| formula | symmetry | system | functional | remark | γ_surf [J m-2] |
|---|---|---|---|---|---|
| BC₁₈O₂F₁₅(001) slab | P1̄ | - | r²SCAN+rVV10 | - | 0.1 |
| NbSbO5 | Cc | (100) surface | r²SCAN | may be polar | 1.2 |
| TiF₄(001) slab | I4₁/a | - | r²SCAN+U+rVV10 | - | 0.3 |
| Zr4V2W3Re3 | R-3m | (01-12) surface | r²SCAN | - | 3.2 |